Calculations on Ni2BeSi (Fm-3m) with r²SCAN yield a ρph(300 K) along the best-conducting direction (r2SCAN) of 7.90 μΩ cm, a ratio of the largest to the smallest principal resistivity calculated with r2SCAN of 1, a r2SCAN electron-phonon resistivity at 77 K in the Ziman approximation of 1.02 μΩ cm, a temperature coefficient of the phonon-limited resistivity at 300 K of 0.39 % per K, a τ_Drude (300 K, r2SCAN) of 10.6 fs and a r2SCAN plasma frequency of 7.64 eV.